| Crystal | Space group | Case | Theory | Result |
|---|---|---|---|---|
| Zr2NiGeSi | C2/m | - | r2SCAN+rVV10 | density of states within about 0.2 eV of the Fermi level 0.554 states/eV per atom |
| MgLa4Ag2Zn | R-3m | on the lattice of MgSc4Ag2Zn | hybrid DFT (HSE06) | density of states within about 0.2 eV of the Fermi level 0.656 states/eV per atom; elastic constant C11 200.8 GPa; elastic constant C12 133.4 GPa; elastic constant C13 96.99 GPa; elastic constant C33 222.8 GPa; elastic constant C44 13.33 GPa |
| Sr2Zr2N5 | P4/mmm | - | DFT (r2SCAN) | density of states within about 0.2 eV of the Fermi level 0.513 states/eV per atom; shear modulus (Hill average) 37.14 GPa; Young's modulus (Hill average) 100.7 GPa; elastic constant C11 187.3 GPa; elastic constant C12 98.72 GPa; elastic constant C13 82.17 GPa |
| Sr₂Ni₃ZnGe₄ | P4̄m2 | cell parameters taken from Sr₂Pt₃ZnGe₄ | DFT (r2SCAN) | density of states within about 0.2 eV of the Fermi level 0.495 states/eV per atom; shear modulus (Hill average) 32.15 GPa; Young's modulus (Hill average) 79.66 GPa; elastic constant C11 103.1 GPa; elastic constant C12 18.05 GPa; elastic constant C13 33.60 GPa |
| Na6ZnSn2 | C2/m | - | revTPSS | density of states within about 0.2 eV of the Fermi level 0.101 states/eV per atom |
| InBSb₂ | R3m | - | DFT-LDA | density of states within about 0.2 eV of the Fermi level 0.199 states/eV per atom; mean Fermi velocity 4.603 10⁵ m/s |
| Rb2CuPo2 | Ibam | +0.5% biaxial strain in the (001) plane | DFT (PBEsol) | density of states within about 0.2 eV of the Fermi level 0.850 states/eV per atom; energy relative to the unstrained cell 0.157 meV/atom; mean in-plane stress, positive in tension 0.165 GPa |
| Sc₂ZnS | Cmcm | - | DFT (PBEsol) | density of states within about 0.2 eV of the Fermi level 0.619 states/eV per atom |
| Ba₂IrN₆ | Fm3̄m | - | DFT-LDA | density of states within about 0.2 eV of the Fermi level 1.233 states/eV per atom |
| NbTe₃ | Cmcm | - | rVV10 | density of states within about 0.2 eV of the Fermi level 0.479 states/eV per atom; shear modulus (Hill average) 22.37 GPa; Young's modulus (Hill average) 56.89 GPa; Poisson's ratio (Hill average) 0.272 |
| NiRuF6 | P312 | - | r2SCAN-L | density of states within about 0.2 eV of the Fermi level 0.615 states/eV per atom; spin polarisation near the Fermi level -100 %; largest spin moment on one atom 1.727 μB |
| CrV₂NbN₄ | C2/m | - | DFT (PBEsol) | density of states within about 0.2 eV of the Fermi level 0.580 states/eV per atom; spin polarisation near the Fermi level 17.15 %; largest spin moment on one atom 2.090 μB |